SnPt2S2Te3Se, sheet
functional: r²SCAN
energy of mixing from SnPt2S2Se4 and SnPt2S2Te4 as such sheets: 3.862 meV/atom